Computed values

Q: What does r2SCAN with HSE06 band edges give for a S_F center in Sr5CaAl2O8F2 [Fmm2] (Δμ at the growth limit of lowest defect ΔHf)?
A: The formation energy with Fermi level at valence band top (charge +2) is 1.54 eV.